{"compound": "chalcopyrite BeGeP2(110) slab", "method": "r2SCAN+rVV10", "electron affinity Eea calculated with a semilocal XC functional [eV]": 4.47, "semilocal IP [eV]": 5.57}